Calculated properties

rev-vdW-DF2//r2SCAN+rVV10 gives the etch step (*Si)CH3 + *Si-H → *Si-*Si + CH4(g) (CH4 leaving, with a neighbour's H; once the site has reacted with 2 H2) on 4H-SiC(000-1) with a monolayer of H (one on each outermost C atom) (0.98 nm² cell) (remark: r2SCAN+rVV10 missed its lab check on desorption; may include the relief of strain in an etched pit; on the hexagonally stacked one of this polytype's two terraces; other bonds change too) a reaction energy (to the separated products) of -0.93 eV and a desorption energy of the gaseous product of 0.15 eV. transition-state theory with Eckart tunneling on ωB97M-V//ωB97X-D3(BJ) predicts that the bimolecular gas-phase abstraction step GeH3 + SiF4 → GeH3F + SiF3 has a log10 of the rate constant in cm³ molecule⁻¹ s⁻¹ (100 °C, high-pressure limit) of -36.2, a log10 of the rate constant in cm³ molecule⁻¹ s⁻¹ (200 °C, high-pressure limit) of -31.2, a log10 of the rate constant in cm³ molecule⁻¹ s⁻¹ (300 °C, high-pressure limit) of -27.9 and a log10 of the rate constant in cm³ molecule⁻¹ s⁻¹ (400 °C, high-pressure limit) of -25.6. optB86b-vdW on r2SCAN geometries gives rhenium diffusion via vacancies in iridium dioxide (IrO2) [No. 136] (on Ir's site, paired with a vacancy of Ir) (remark: the same calculation in r2SCAN missed its lab check; a lower path may be missing) an activation energy of diffusion at a fixed vacancy concentration of 3.81 eV. optB88-vdW//rev-vdW-DF2 gives the reaction SiH3Cl* → SiH3* + Cl* on Si-terminated TaSi2(10-12) precovered with 7.9 CH3O per nm² (1.53 nm² cell) (remark: the same calculation in rev-vdW-DF2 missed its lab check on clean surfaces' barriers; the layer has a lower arrangement that the search missed; the surface itself rearranges; the search may have missed a lower arrangement of the layer; may include a further rebuilding of the surface; any barrier to entering the layer is left out; no saddle, and the path may rise further) an energy of the proposed path's top relative to the gas-phase reactant of 0.03 eV.